When the (010) surface of YInSe3 (Cmc21) is calculated with r2SCAN+rVV10, the surface energy is 0.13 J/m2.
We ran r2SCAN on a (10-17) slab of NiMn3Zr2 (R-3m, rhombohedral) and found that its surface energy is 2.17 J/m2.
We ran r2SCAN on a (131) slab of Pt5Ni (Cmmm, orthorhombic) and found that its surface energy is 1.72 J/m2.
When the (21-30) surface of Pd4PbSb3 (P-6m2) is calculated with r2SCAN, the surface energy is 0.83 J/m2.
When a (201) slab of La4Sr3O9 (Cc, monoclinic) is calculated with r2SCAN, the surface energy is 0.93 J/m2.
We ran r2SCAN+rVV10 on a (103) slab of InCdBr3 (Pnma, orthorhombic) and found that its surface energy is 0.24 J/m2.
We ran r2SCAN on a (110) slab of La4Ge7 (C2221, orthorhombic) and found that its surface energy is 0.71 J/m2.
We ran r2SCAN on a (010) slab of Cu2GeTe3 (Imm2, orthorhombic) and found that its surface energy is 0.33 J/m2.